Calculated properties

Within HSE06@PBE, MgZnSe2 (magnesium zinc selenide) [R3m] is found to have a calculated smallest direct gap of 2.465 eV.